At the r2SCAN level, Nb3N2 in R-3c, rhombohedral shows an elastic modulus c11 of 467 GPa, an elastic modulus c12 of 182 GPa, an elastic modulus c13 of 214 GPa, an elastic modulus c33 of 434 GPa, an elastic modulus c44 of 132 GPa and an elastic modulus c14 of -24.0 GPa. At the r2SCAN level, ordered ZnGa0.75Al0.25 in C2/m, monoclinic shows an elastic modulus c11 of 111 GPa, an elastic modulus c12 of 54.7 GPa, an elastic modulus c13 of 58.1 GPa, an elastic modulus c22 of 127 GPa, an elastic modulus c23 of 39.5 GPa and an elastic modulus c33 of 98.8 GPa. At the r2SCAN level, Ni2Mg3La3 in C2/m, monoclinic shows an elastic modulus c46 of -0.6 GPa. According to r2SCAN, ordered MgSiAs1.5P0.5 in C2, monoclinic has an elastic modulus c44 of 40.9 GPa, an elastic modulus c55 of 28.1 GPa, an elastic modulus c66 of 47.0 GPa, an elastic modulus c15 of -20.9 GPa, an elastic modulus c25 of 4.3 GPa and an elastic modulus c35 of 7.1 GPa. At the r2SCAN+rVV10 level, In4SiS4 in Cc shows an elastic modulus c46 of 4.2 GPa. At the r2SCAN+U level, Sr2Fe2O5 in Pbam shows an elastic modulus c44 of 75.2 GPa, an elastic modulus c55 of 79.1 GPa and an elastic modulus c66 of 71.9 GPa. At the r2SCAN level, V5MoGe2 in P-4m2 shows an elastic modulus c11 of 361 GPa, an elastic modulus c12 of 125 GPa, an elastic modulus c13 of 133 GPa, an elastic modulus c33 of 367 GPa, an elastic modulus c44 of 83.9 GPa and an elastic modulus c66 of 77.8 GPa. At the r2SCAN+U level, double perovskite FeCa2SbO6 shows an elastic modulus c46 of 3.0 GPa. At the r2SCAN+rVV10 level, Nd2Te5 in Cmcm, orthorhombic shows an elastic modulus c11 of 99.6 GPa, an elastic modulus c12 of 17.2 GPa, an elastic modulus c13 of 61.0 GPa, an elastic modulus c22 of 69.6 GPa, an elastic modulus c23 of 17.8 GPa and an elastic modulus c33 of 98.7 GPa. According to r2SCAN, Co2YB2 in I4/mmm, tetragonal has an elastic modulus c11 of 359 GPa, an elastic modulus c12 of 99.3 GPa, an elastic modulus c13 of 77.8 GPa, an elastic modulus c33 of 213 GPa, an elastic modulus c44 of 101 GPa and an elastic modulus c66 of 162 GPa. At the r2SCAN level, Y2MoO6 in C2/c shows an elastic modulus c44 of 53.2 GPa, an elastic modulus c55 of 66.9 GPa, an elastic modulus c66 of 38.6 GPa, an elastic modulus c15 of 21.4 GPa, an elastic modulus c25 of 3.6 GPa and an elastic modulus c35 of 7.0 GPa. According to r2SCAN, CuPtRhHf in Pmmm, orthorhombic has an elastic modulus c44 of 124 GPa, an elastic modulus c55 of 119 GPa and an elastic modulus c66 of 100 GPa. At the r2SCAN level, La2MoO10Se2 in P-1, triclinic shows an elastic modulus c24 of -7.2 GPa, an elastic modulus c25 of -2.2 GPa, an elastic modulus c26 of 9.1 GPa, an elastic modulus c34 of 3.5 GPa, an elastic modulus c35 of -8.1 GPa and an elastic modulus c36 of 2.7 GPa. According to r2SCAN, ZrLi4F8 in Pnma, orthorhombic has an elastic modulus c44 of 39.2 GPa, an elastic modulus c55 of 34.3 GPa and an elastic modulus c66 of 45.1 GPa. At the r2SCAN level, RuTa2Sc in Immm, orthorhombic shows an elastic modulus c11 of 311 GPa, an elastic modulus c12 of 136 GPa, an elastic modulus c13 of 113 GPa, an elastic modulus c22 of 267 GPa, an elastic modulus c23 of 110 GPa and an elastic modulus c33 of 270 GPa. According to r2SCAN, TiSrGe2O7 in C2, monoclinic has an elastic modulus c11 of 249 GPa, an elastic modulus c12 of 74.3 GPa, an elastic modulus c13 of 100 GPa, an elastic modulus c22 of 145 GPa, an elastic modulus c23 of 100 GPa and an elastic modulus c33 of 210 GPa. According to r2SCAN, Rh3S8 in R-3, rhombohedral has an elastic modulus c15 of 0.1 GPa. According to r2SCAN, MgHfRhPt in F-43m (remark: elastically unstable) has an elastic modulus c11 of 126 GPa, an elastic modulus c12 of 193 GPa and an elastic modulus c44 of 76.8 GPa. According to r2SCAN, Au2Ba4O in P21/m, monoclinic (remark: elastically unstable) has an elastic modulus c46 of -3.7 GPa. According to r2SCAN+rVV10, ZrMgBa2Se5 in Cmc21, orthorhombic has an elastic modulus c44 of 22.8 GPa, an elastic modulus c55 of 28.4 GPa and an elastic modulus c66 of 27.7 GPa. According to r2SCAN, K3VO8C in Cm, monoclinic has an elastic modulus c44 of 19.1 GPa, an elastic modulus c55 of 18.7 GPa, an elastic modulus c66 of 8.6 GPa, an elastic modulus c15 of 3.6 GPa, an elastic modulus c25 of 0.8 GPa and an elastic modulus c35 of 0.7 GPa. At the r2SCAN level, IrNi3Sb8 in P2/m, monoclinic shows an elastic modulus c46 of 2.0 GPa. According to r2SCAN, Ga4MgSc in Immm, orthorhombic has an elastic modulus c44 of 50.0 GPa, an elastic modulus c55 of 40.0 GPa and an elastic modulus c66 of 60.2 GPa. At the r2SCAN+U level, cuprous chromite in C2/m, monoclinic shows an elastic modulus c46 of -4.0 GPa. At the r2SCAN+rVV10 level, Y3Te2Se2 in C2/m, monoclinic shows an elastic modulus c11 of 88.9 GPa, an elastic modulus c12 of 36.5 GPa, an elastic modulus c13 of 30.7 GPa, an elastic modulus c22 of 103 GPa, an elastic modulus c23 of 14.5 GPa and an elastic modulus c33 of 100 GPa. According to r2SCAN+U+rVV10, Ta2CrF12 in P-1, triclinic has an elastic modulus c44 of 15.4 GPa, an elastic modulus c55 of 19.7 GPa, an elastic modulus c66 of 9.9 GPa, an elastic modulus c14 of -2.9 GPa, an elastic modulus c15 of -1.5 GPa and an elastic modulus c16 of -0.2 GPa. According to r2SCAN+rVV10, Rb2CeSc2Se6 in C2/m has an elastic modulus c46 of 6.7 GPa. At the r2SCAN level, NbCd3 in Pm-3m shows an elastic modulus c11 of 154 GPa, an elastic modulus c12 of 80.7 GPa and an elastic modulus c44 of 67.8 GPa. At the r2SCAN level, Rh2FeSe4 in Cm, monoclinic shows an elastic modulus c46 of -4.0 GPa. At the r2SCAN+rVV10 level, copper(II) bromide in C2/m, monoclinic shows an elastic modulus c11 of 28.2 GPa, an elastic modulus c12 of 12.6 GPa, an elastic modulus c13 of 7.1 GPa, an elastic modulus c22 of 107 GPa, an elastic modulus c23 of 10.7 GPa and an elastic modulus c33 of 25.9 GPa. According to r2SCAN, Cr3Se2S2 in C2/m, monoclinic has an elastic modulus c46 of -2.9 GPa. According to r2SCAN, PtPd8Sb2 in Immm, orthorhombic has an elastic modulus c11 of 215 GPa, an elastic modulus c12 of 147 GPa, an elastic modulus c13 of 151 GPa, an elastic modulus c22 of 180 GPa, an elastic modulus c23 of 144 GPa and an elastic modulus c33 of 203 GPa.